First-principles data

According to B2GP-PLYP-D3(BJ)//ωB97X-D3(BJ), the gas-phase dissociative ionization e⁻ + Hf(CF3)(NMe2)3 → Hf(CF3)(NMe2)2⁺ (rearranged) + NMe2 + 2 e⁻ (remark: not checked against measurements) has a thermochemical threshold at 0 K of 8.52 eV. At the PBE0-D3(BJ)//ωB97X-D3(BJ) level, the gas-phase dissociative ionization e⁻ + SiMe3(hfac) → SiMe2(hfac) + CH3⁺ + 2 e⁻ (hfac: hexafluoroacetylacetonato) (remark: not checked against measurements) shows a thermochemical threshold at 0 K of 11.36 eV. According to B2GP-PLYP-D3(BJ)//ωB97X-D3(BJ), the gas-phase dissociative ionization e⁻ + PH(NEt2)2 → P(NEt2)2 + H⁺ + 2 e⁻ (remark: not checked against measurements) has a thermochemical threshold at 0 K of 16.68 eV. According to CCSD(T)//ωB97X-D3(BJ), the gas-phase dissociative ionization e⁻ + SnMe2(tBu) → SnMe(tBu)⁺ + CH3 + 2 e⁻ (remark: not checked against measurements) has a thermochemical threshold at 0 K of 8.99 eV. At the r²SCAN-D4//ωB97X-D3(BJ) level, the gas-phase dissociative electron attachment e⁻ + CoCp(C4H6) → CoCp⁻ + 1,3-C4H6 (ligand: butadiene) (remark: not checked against measurements; a structure keeps a stray imaginary mode) shows a thermochemical threshold at 0 K of 2.14 eV. According to ωB97M-V//ωB97X-D3(BJ), the gas-phase dissociative electron attachment e⁻ + Pt(OH)(acac) → Pt(acac) + OH⁻ (acac: acetylacetonato) (remark: not checked against measurements) has a thermochemical threshold at 0 K of 1.84 eV. According to CCSD(T)//ωB97X-D3(BJ), the gas-phase ion-pair formation e⁻ + HfCl3(OEt) → HfCl3⁻ + OEt⁺ (rearranged) + e⁻ (remark: not checked against measurements) has a thermochemical threshold at 0 K of 10.33 eV. According to PBE0-D3(BJ)//ωB97X-D3(BJ), the gas-phase dissociative electron attachment e⁻ + Mo(CO)(NH3) → Mo(NH3)⁻ (as loosely held pieces) + CO (remark: not checked against measurements) has a thermochemical threshold at 0 K of 1.16 eV. At the CCSD(T)//ωB97X-D3(BJ) level, the gas-phase dissociative electron attachment e⁻ + BCpMe2 → BMe2 + Cp⁻ (remark: not checked against measurements) shows a thermochemical threshold at 0 K of 1.90 eV. At the CCSD(T)//ωB97X-D3(BJ) level, the gas-phase dissociative ionization e⁻ + ScEt2(NH2) → ScEt2 + NH2⁺ + 2 e⁻ (remark: not checked against measurements) shows a thermochemical threshold at 0 K of 15.72 eV. At the r²SCAN-D4//ωB97X-D3(BJ) level, the gas-phase dissociative ionization e⁻ + TiCl3(dmae) → TiCl3 + dmae⁺ (rearranged) + 2 e⁻ (dmae: 2-dimethylaminoethoxo) (remark: not checked against measurements) shows a thermochemical threshold at 0 K of 9.40 eV. According to r²SCAN-D4//ωB97X-D3(BJ), the gas-phase dissociative electron attachment e⁻ + MgPhCl → MgPh + Cl⁻ (remark: not checked against measurements) has a thermochemical threshold at 0 K of 1.21 eV. At the CCSD(T)//ωB97X-D3(BJ) level, the gas-phase ion-pair formation e⁻ + Me2NNH2 → NMe2⁺ (rearranged) + NH2⁻ + e⁻ (parent molecule: 1,1-dimethylhydrazine) (remark: not checked against measurements) shows a thermochemical threshold at 0 K of 7.59 eV. At the CCSD(T)//ωB97X-D3(BJ) level, the gas-phase dissociative electron attachment e⁻ + SeCl(NHtBu) → SeCl + NHtBu⁻ (remark: not checked against measurements) shows a thermochemical threshold at 0 K of 1.77 eV. According to PBE0-D3(BJ)//ωB97X-D3(BJ), the gas-phase dissociative electron attachment e⁻ + FeCp(SiH3)(CO)2 → Fe(SiH3)(CO)2⁻ (rearranged) + Cp (remark: not checked against measurements; the double hybrid and the other functionals disagree) has a thermochemical threshold at 0 K of 2.05 eV. According to CCSD(T)//ωB97X-D3(BJ), the gas-phase dissociative electron attachment e⁻ + GeH2(NMe2)2 → GeH(NMe2)2 + H⁻ (remark: not checked against measurements) has a thermochemical threshold at 0 K of 2.75 eV. According to CCSD(T)//ωB97X-D3(BJ), the gas-phase ion-pair formation e⁻ + TiF4(C2H4) → TiF4⁻ + C2H4⁺ + e⁻ (remark: not checked against measurements; some of this molecule's thresholds have a large triples correction) has a thermochemical threshold at 0 K of 8.98 eV. According to PBE0-D3(BJ)//ωB97X-D3(BJ), the gas-phase dissociative ionization e⁻ + NbHEt4 → NbEt4⁺ (rearranged) + H + 2 e⁻ (remark: not checked against measurements) has a thermochemical threshold at 0 K of 7.88 eV. At the B2GP-PLYP-D3(BJ)//ωB97X-D3(BJ) level, the gas-phase dissociative ionization e⁻ + CoH(cod) → CoH + cod⁺ + 2 e⁻ (cod: 1,5-cyclooctadiene) (remark: not checked against measurements; a ground state's spin is unsure; spin-contaminated; an electronic state is unsure) shows a thermochemical threshold at 0 K of 10.20 eV. At the CCSD(T)//ωB97X-D3(BJ) level, F⁻ production by DEA to gas-phase NbFCl<sub>4</sub> with NbCl<sub>4</sub> as the neutral fragment (remark: not checked against measurements; some of this molecule's thresholds have a large triples correction) shows a thermochemical threshold at 0 K of 1.21 eV. At the r²SCAN-D4//ωB97X-D3(BJ) level, the gas-phase dissociative electron attachment e⁻ + Co(acac)(C2H4) → Co(C2H4)⁻ + acac (acac: acetylacetonato) (remark: not checked against measurements; a ground state's spin is unsure) shows a thermochemical threshold at 0 K of 4.26 eV. At the CCSD(T)//ωB97X-D3(BJ) level, the gas-phase dissociative electron attachment e⁻ + HNsBu2 → CH3CH2CH(CH3)NH⁻ + CH3CHCH2CH3 (parent molecule: di-sec-butylamine) (remark: not checked against measurements) shows a thermochemical threshold at 0 K of 2.64 eV. At the B2GP-PLYP-D3(BJ)//ωB97X-D3(BJ) level, the gas-phase ion-pair formation e⁻ + SbH2(NEt2) → SbH(NEt2)⁺ + H⁻ + e⁻ (remark: not checked against measurements) shows a thermochemical threshold at 0 K of 8.47 eV. According to ωB97M-V//ωB97X-D3(BJ), the gas-phase ion-pair formation e⁻ + MoCl4(thf)2 → MoCl4(thf)⁻ + THF⁺ + e⁻ (thf: tetrahydrofuran) (remark: not checked against measurements) has a thermochemical threshold at 0 K of 7.27 eV. At the ωB97M-V//ωB97X-D3(BJ) level, the gas-phase dissociative ionization e⁻ + Ti(OtBu)4 → Ti(OtBu)3 + OtBu⁺ (rearranged) + 2 e⁻ (remark: not checked against measurements) shows a thermochemical threshold at 0 K of 9.95 eV. At the CCSD(T)//ωB97X-D3(BJ) level, the gas-phase EI fragmentation CF<sub>3</sub>CHFCF<sub>3</sub> + e⁻ → [CF<sub>3</sub>CHFCF<sub>2</sub>]⁺ + F + 2e⁻ (parent molecule: 1,1,1,2,3,3,3-heptafluoropropane) shows a thermochemical threshold at 0 K of 14.05 eV. According to CCSD(T)//ωB97X-D3(BJ), the gas-phase dissociative ionization e⁻ + Co(CO)(NO)(NCMe) → Co(CO)(NCMe)⁺ + NO + 2 e⁻ (NCMe: acetonitrile) (remark: not checked against measurements; a large triples correction) has a thermochemical threshold at 0 K of 7.63 eV. According to ωB97M-V//ωB97X-D3(BJ), the gas-phase dissociative ionization e⁻ + ZnH(SMe) → ZnH + SMe⁺ (rearranged) + 2 e⁻ (remark: not checked against measurements) has a thermochemical threshold at 0 K of 11.21 eV. At the B2GP-PLYP-D3(BJ)//ωB97X-D3(BJ) level, the gas-phase dissociative ionization e⁻ + Ir(NMe2) → Ir + NMe2⁺ (rearranged) + 2 e⁻ (remark: not checked against measurements) shows a thermochemical threshold at 0 K of 8.67 eV. According to ωB97M-V//ωB97X-D3(BJ), the gas-phase dissociative ionization e⁻ + NbCl5(NCMe) → NbCl5 + MeCN⁺ + 2 e⁻ (NCMe: acetonitrile) (remark: not checked against measurements) has a thermochemical threshold at 0 K of 12.61 eV. At the r²SCAN-D4//ωB97X-D3(BJ) level, the gas-phase ion-pair formation e⁻ + MgCpPh → MgCp⁺ + Ph⁻ + e⁻ (remark: not checked against measurements) shows a thermochemical threshold at 0 K of 8.62 eV. At the B2GP-PLYP-D3(BJ)//ωB97X-D3(BJ) level, the gas-phase dissociative ionization e⁻ + BMe3(OMe2) → BMe3 + Me2O⁺ + 2 e⁻ (remark: not checked against measurements) shows a thermochemical threshold at 0 K of 9.98 eV.